First-principles data

- monoclinic Ba<sub>2</sub>CaAl<sub>2</sub>As<sub>4</sub> (C2/m, No. 12): r2SCAN+rVV10 shifted to the HSE06 gap real part of the refractive index for E ∥ b at 589 nm 3.32, refractive index at 589 nm in a direction 19° from the a axis 3.62, refractive index n for 589 nm light polarised at 38° to the c axis 3.95
- rhombohedral Ra<sub>2</sub>NF (R-3m, No. 166): r2SCAN+rVV10 shifted to the HSE06 gap index of refraction at 589 nm for light polarized perpendicular to the c-axis 2.52, n (E ∥ c, λ = 589 nm) 2.44
- tetragonal NaMgP (P4/nmm, No. 129): r2SCAN shifted to the HSE06 gap index of refraction at 589 nm for light polarized perpendicular to the c-axis 2.83, n (E ∥ c, λ = 589 nm) 2.73
- monoclinic C<sub>18</sub>H<sub>15</sub>ClO<sub>4</sub> (P2<sub>1</sub>, No. 4): r2SCAN+rVV10 shifted to the HSE06 gap refractive index at 589 nm normal to the bc plane 1.68, real part of the refractive index for E ∥ b at 589 nm 1.73, n (E ∥ c, λ = 589 nm) 1.87
- BaSc2F8 (C2/m): r2SCAN shifted to the HSE06 gap refractive index n for 589 nm light polarised at 34° to the c axis 1.59, refractive index at 589 nm in a direction 26° from the a axis 1.60, real part of the refractive index for E ∥ b at 589 nm 1.61
- orthorhombic Au<sub>2</sub>GeS<sub>3</sub> (Cmc2<sub>1</sub>, No. 36): r2SCAN+rVV10 shifted to the HSE06 gap refractive index n<sub>a</sub> at 589 nm 2.80, real part of the refractive index for E ∥ b at 589 nm 2.92, n (E ∥ c, λ = 589 nm) 3.02
- monoclinic BaCaMnF<sub>7</sub> (P2<sub>1</sub>/c, No. 14): r2SCAN+U shifted to the HSE06 gap refractive index at 589 nm in a direction 24° from the a axis 1.49, real part of the refractive index for E ∥ b at 589 nm 1.55, refractive index n for 589 nm light polarised at 28° to the c axis 1.57
- monoclinic RbRuF<sub>5</sub> (C2/c, No. 15): r2SCAN shifted to the HSE06 gap real part of the refractive index for E ∥ b at 589 nm 1.63, refractive index at 589 nm normal to the bc plane 1.65, n (E ∥ c, λ = 589 nm) 1.83
- AcMgAgP2 (P3m1): r2SCAN shifted to the HSE06 gap index of refraction at 589 nm for light polarized perpendicular to the c-axis 4.20, n (E ∥ c, λ = 589 nm) 4.19
- C5H11MnNO6 (Cc): r2SCAN+U+rVV10 shifted to the HSE06 gap refractive index n for 589 nm light polarised at 52° to the c axis 1.54, refractive index at 589 nm in a direction 20° from the a axis 1.58, real part of the refractive index for E ∥ b at 589 nm 1.60
- trigonal Au<sub>7</sub>P<sub>10</sub>I (P-31m, No. 162): r2SCAN shifted to the HSE06 gap index of refraction at 589 nm for light polarized perpendicular to the c-axis 4.60, n (E ∥ c, λ = 589 nm) 3.79
- monoclinic Na<sub>2</sub>TlAg<sub>3</sub>Br<sub>6</sub> (C2/m, No. 12): r2SCAN+rVV10 shifted to the HSE06 gap real part of the refractive index for E ∥ b at 589 nm 2.14, refractive index at 589 nm in a direction 34° from the a axis 2.15, refractive index n for 589 nm light polarised at 46° to the c axis 2.18